DFT (r2SCAN) predicts that a Bi_Mg center in normal spinel MgAl2O4 has an on-site magnetic moment of Bi in the 0 charge state, integrated over the PAW sphere of 0.52 μB.